First-principles data

* vacancy-compensated Zn-doped Hf₀.₅Zr₀.₅O₂ (monoclinic, P21/c) with 3.12% Zn on cation sites and 1.56% vacancies on O sites, epitaxially strained to the (001) plane of the polar phase at +2% biaxial strain, in its own lowest-energy orientation, single Zr₁₆Hf₁₅ZnO₆₃ SQS: r2SCAN+rVV10 average Z*_Born(Zn) 2.44 e, average Z*_Born(Hf) 5.16 e, average Z*_Born(Zr) 5.23 e, average Z*_Born(O) -2.60 e
* polar Pca2₁ phase of ZrO₂ with 3.12 cat.% Zn and compensating vacancies on 1.56% of O sites, (001) film, biaxial strain ε = -2%, one quasi-random cation arrangement in a Zr₃₁ZnO₆₃ cell: r2SCAN+rVV10 average Z*_Born(Zn) 2.44 e, average Z*_Born(Zr) 5.35 e, average Z*_Born(O) -2.67 e
* Be-doped wurtzite Zn₀.₆₇Mg₀.₃₃O with Be on 16.7% of cation sites, σ = 0, single SQS configuration, Zn₂₄Mg₁₆Be₈O₄₈: r2SCAN+rVV10 (Z*_11 + Z*_22)/2 of Zn, mean, with axis 3 along c 1.98 e, mean Z*_33 of Zn (3 ∥ c) 2.05 e, (Z*_11 + Z*_22)/2 of Mg, mean, with axis 3 along c 1.89 e, mean Z*_33 of Mg (3 ∥ c) 1.97 e, (Z*_11 + Z*_22)/2 of Be, mean, with axis 3 along c 1.92 e, mean Z*_33 of Be (3 ∥ c) 1.93 e
* Mg-doped wurtzite ZnO with Mg on 33.3% of cation sites, (0001) film, biaxial strain ε = +2%, one quasi-random cation arrangement in a Zn₃₂Mg₁₆O₄₈ cell: r2SCAN+rVV10 (Z*_11 + Z*_22)/2 of Zn, mean, with axis 3 along c 2.04 e, mean Z*_33 of Zn (3 ∥ c) 2.06 e, (Z*_11 + Z*_22)/2 of Mg, mean, with axis 3 along c 1.89 e, mean Z*_33 of Mg (3 ∥ c) 2.00 e, (Z*_11 + Z*_22)/2 of O, mean, with axis 3 along c -1.99 e, mean Z*_33 of O (3 ∥ c) -2.04 e
* wurtzite ZnO doped with Ga (8.33% of cation sites), charge-compensated by cation vacancies (4.17% of cation sites), σ = 0, single SQS configuration, Zn₄₂Ga₄O₄₈: r2SCAN+rVV10 (Z*_11 + Z*_22)/2 of Zn, mean, with axis 3 along c 2.08 e, mean Z*_33 of Zn (3 ∥ c) 2.12 e, (Z*_11 + Z*_22)/2 of Ga, mean, with axis 3 along c 2.72 e, mean Z*_33 of Ga (3 ∥ c) 2.88 e, (Z*_11 + Z*_22)/2 of O, mean, with axis 3 along c -2.05 e, mean Z*_33 of O (3 ∥ c) -2.09 e
* Ca-doped wurtzite ZnO with Ca on 25% of cation sites, (0001) film, biaxial strain ε = 0%, one quasi-random cation arrangement in a Zn₃₆Ca₁₂O₄₈ cell: r2SCAN+rVV10 (Z*_11 + Z*_22)/2 of Zn, mean, with axis 3 along c 2.05 e, mean Z*_33 of Zn (3 ∥ c) 2.05 e, (Z*_11 + Z*_22)/2 of Ca, mean, with axis 3 along c 2.25 e, mean Z*_33 of Ca (3 ∥ c) 2.35 e, (Z*_11 + Z*_22)/2 of O, mean, with axis 3 along c -2.10 e, mean Z*_33 of O (3 ∥ c) -2.13 e
* ZnO (wurtzite, [V_O] = 6.25% of O sites, uncompensated), no external stress, supercell composition Zn₄₈O₄₅: r2SCAN+rVV10 (Z*_11 + Z*_22)/2 of Zn, mean, with axis 3 along c 2.03 e, mean Z*_33 of Zn (3 ∥ c) 2.09 e, (Z*_11 + Z*_22)/2 of O, mean, with axis 3 along c -2.17 e, mean Z*_33 of O (3 ∥ c) -2.23 e
* wurtzite ZnO co-doped with Li (16.7% of cation sites) and Y (16.7% of cation sites), σ = 0, single SQS configuration, Zn₃₂Li₈Y₈O₄₈: r2SCAN+rVV10 (Z*_11 + Z*_22)/2 of Zn, mean, with axis 3 along c 2.03 e, mean Z*_33 of Zn (3 ∥ c) 2.07 e, (Z*_11 + Z*_22)/2 of Li, mean, with axis 3 along c 1.01 e, mean Z*_33 of Li (3 ∥ c) 1.06 e, (Z*_11 + Z*_22)/2 of Y, mean, with axis 3 along c 3.46 e, mean Z*_33 of Y (3 ∥ c) 3.71 e